DFT results

B7P4AsSb2 (Cm, #8), neutral missing P atom (V_P) (site 2 of 4), 28-atom supercell, referenced to the pure elements
functional: PET-OMat-S+D3(BJ) (machine-learned potential)
remark: doubtful: the cell, or its vacuum, may be too small for this result
formation energy: 5.95 eV

Ti2Co2Pd (P4/mbm, #127), (100)-oriented surface, d_slab = 13.5 Å
functional: r2SCAN+rVV10
surface energy: 2.59 J/m²